First-principles data

| Formula | Symmetry | System | Method | Calculated bandgap energy [eV] |
|---|---|---|---|---|
| SrPbCuO3 | Imm2 | at 2.5 GPa | PBE | 0.00 |
| SnHf₂GeO₈ | #71 | uniaxial strain ∥ [100]: -2.4% | LDA | 1.83 |
| MgCdCl4 | - | sheet | HSE06 | 5.83 |
| Zr₃Si₃N₈ | #146 | fixed Ge₃Si₃N₈ cell | HSE06@PBE | 2.97 |
| MgBi2 | P6/mmm | - | r²SCAN | 0.00 |
| magnesium cadmium zinc oxide MgCdZn₂O₄ | #6 | uniaxial strain ∥ [010]: +3.6% | HSE06@PBE | 2.31 |
| SnGeBi₄Te₈ | #12 | - | GLLB-SC | 0.88 |
| ordered MgS₀.₅Se₀.₅ | #166 | - | WC | 1.97 |